Simulation summary

The reaction Si(nBu)(OH)3 → C4H11O3Si* + H* (by C-H scission; Si(nBu)(OH)3 = butyltrihydroxysilane) on clean copper (111) surface (in-plane cell area 0.88 nm², pressure of the gas 10 Pa) was studied in transition-state theory on rev-vdW-DF2//r2SCAN+rVV10 (remark: this method missed its lab check on sticking probabilities; crowded by its periodic images; with estimated vibrations), where its log10 of the rate constant of the reaction from the adsorbed state in s⁻¹ (250 °C) equals -0.6.

Within transition-state theory on rev-vdW-DF2//r2SCAN+rVV10, the reaction Hf(NMe2)4 → Hf(NMe2)3* + NMe2* (Hf(NMe2)4 = tetrakis(dimethylamido)hafnium) at a full inhibitor layer of 3-hexyne (bound by hexyne → C6H9* + ½ H2; 3.2 per nm²), less one molecule per cell, on bare Ru(0001) (1.57 nm² cell, gas at 10 Pa) (remark: not checked against measurements; from a constrained structure, not a true saddle; with estimated vibrations) is found to have a log10 of the rate constant of the reaction from the adsorbed state in s⁻¹ (250 °C) of -11.5.